First-principles data

formula  case  functional  shortest bond length Al-Al [Å]  longest bond length Al-Al [Å]  bond length Al-Hf (to the adsorbate) [Å]
clean Al(111) surface  surface Al atom (bonded to 9 Al, and to Hf of the adsorbate; level with the adsorbate-free surface's top heavy atom; one of 2 alike) beside intact adsorbed HfCl4, adsorbed at a surface density of 0.91 × 10¹⁴ per cm²  r2SCAN+rVV10  2.79  2.90  2.91